Computed values

ordered LaMo0.5W0.5N3 (space group Pm, no. 6)
functional: LDA
remark: doubtful: the cell and its end members may not have kept one structure
LaWN3–LaMoN3 mixing energy (Pmc21 endmembers as reference): 2.216 meV/atom